r2SCAN on HSE06 geometries predicts that the complex formed by Zr replacing Si and Sn replacing Si (Zr_Si–Sn_Si) in quartz (SiO2) (space group P3_221) (charge +1, spin 1/2, about C1 symmetry, nucleus: Si with 4 O at 1.60 to 1.61 Å, 3.38 Å from the atom with the most spin) has a net spin on the atom (in its Voronoi cell) of 0.000 electrons.